Calculations on the reaction Ge2H6(g) → Ge2H5* + H* (dissociative adsorption) at two neighbouring top atoms (bare Si and bare Si) on otherwise H-covered Si(111) (1.15 nm² cell) with transition-state theory on r2SCAN+rVV10 (remark: this method missed its lab check on barriers) yield a log rate (base 10, s⁻¹ per free site) with the gas at 1 Torr as the initial state, at 400 °C of 3.1, a log rate (base 10, s⁻¹ per free site) with the gas at 1 Torr as the initial state, at 600 °C of 2.7, a log rate (base 10, s⁻¹ per free site) with the gas at 1 Torr as the initial state, at 800 °C of 2.6, a log rate (base 10, s⁻¹ per free site) with the gas at 1 Torr as the initial state, at 1000 °C of 2.5, a base-10 logarithm of the rate constant (s⁻¹) at 400 °C, with the adsorbed state as the initial state of 11.5 and a base-10 logarithm of the rate constant (s⁻¹) at 600 °C, with the adsorbed state as the initial state of 11.6.

With transition-state theory on rev-vdW-DF2//r2SCAN+rVV10, we obtain for the etch step (*O)SiF3 + H2O(g) → *OH + SiF3(OH)(g) (H2O breaking the last Si-O back bond; once the site has reacted with 1 HF) on hydroxylated α-quartz SiO<sub>2</sub>(0001) with 9.7 geminal silanols per nm² (1.44 nm² slab cell) (remark: r2SCAN+rVV10 missed its lab check on barriers) a lg(r/s⁻¹) per free surface site at 25 °C, starting from the gas at a pressure of 1 Torr of -13.1, a lg(r/s⁻¹) per free surface site at 250 °C, starting from the gas at a pressure of 1 Torr of -7.1, a lg(r/s⁻¹) per free surface site at 600 °C, starting from the gas at a pressure of 1 Torr of -3.8, a base-10 logarithm of the forward rate constant in s⁻¹ at 25 °C, with the adsorbed state as the initial state of -6.5, a base-10 logarithm of the forward rate constant in s⁻¹ at 250 °C, with the adsorbed state as the initial state of 1.9 and a base-10 logarithm of the forward rate constant in s⁻¹ at 600 °C, with the adsorbed state as the initial state of 6.4.